Calculations on Cd3 Te4 Zn1 (#26) with DFT-PBEsol yield a bulk elastic modulus of 43 GPa.
With DFT (r2SCAN), we obtain for the (001) surface of BaCa2Sn (Cmcm) (4.5 Å film) an average nearest-neighbor distance of 3.364 Å, a distance between the top and bottom atomic planes of the slab of 3.323 Å and a min. internuclear distance of 3.207 Å.
With PET-OMat-S (machine-learned potential), we obtain for Pb8Mg2TeS5Se4 (Amm2) (remark: doubtful: the cell and its end members may not have kept one structure) an enthalpy of mixing ΔH_mix from the I4mm end members Pb4MgS3Se2 and Pb4MgTe3Se2 of 19.36 meV/atom.
With DFT-PBEsol, we obtain for the (110) face of Fe1 Sc5 Zn4 (#123) (6.8 Å film) a γ_surf of 1.54 J/m2.
Calculations on Cu1 La1 Zr1 (#63) with PET-MAD-S 1.6 (machine-learned potential) yield a bulk elastic modulus of 59 GPa.
Calculations on Cu1 Ga1 Hg2 Se4 (#82) with hybrid DFT (HSE06) yield a calculated largest gap near EF of 0.447 eV and a calculated E_LUMO − E_HOMO of 0.447 eV.
With DFT (r2SCAN), we obtain for Cr1 Pt3 Rh2 (#8) (remark: doubtful) a density of states within about 0.4 eV of the Fermi energy of 1.185 states/eV per atom, a near-EF spin polarization of 33.17 % and a largest single-site spin moment (m_max) of 2.872 Bohr magnetons.
With DFT-PBEsol, we obtain for a neutral zirconium self-interstitial in Cu2 Ga3 Zr2 (#11) (28-atom cell, from the pure elements) a defect formation energy of 2.79 eV.
Calculations on Ta4Ru3Al (P4/mmm) with PET-OMAD-S (machine-learned potential) (remark: without LO-TO splitting) yield an ω_max(Γ) of 290 cm^-1.
With hybrid DFT (HSE06), we obtain for the (11-20) face of Cr1 Na1 Se2 (#160) (9.3 Å film) a calculated bandgap of 0.78 eV.
With HSE12s, we obtain for a neutral B vacancy (4-fold site) in YTaCo4B4 (P4/mmm) (40-atom cell) a density of states within about 0.4 eV of the Fermi energy of 0.337 states/eV per atom.
With hybrid DFT (HSE06), we obtain for a neutral barium vacancy (site 2 of 2) in Ba4 La3 Te8 Y1 (#166) (32-atom cell, from the pure elements) (remark: doubtful: it includes the strain energy of another functional's geometry) a defect formation energy of 1.77 eV.
Calculations on As2 La6 P3 Se1 (#2) with DFT-PBEsol yield a density of states within about 0.4 eV of the Fermi energy of 0.231 states/eV per atom.
With DD-r2SCANH, we obtain for Fr1 Li1 Mg1 Te2 (#119) a calculated largest gap near EF of 3.955 eV and a calculated E_LUMO − E_HOMO of 3.955 eV.
With DFT (r2SCAN), we obtain for the (100) face of Ge1 O4 Rh1 (#65) (12.6 Å film) a work function of 6.80 eV.
Calculations on the (010) surface of Pd5Au (C2/m) (12.4 Å film) with r2SCAN+SOC yield a calculated bandgap of 0.00 eV.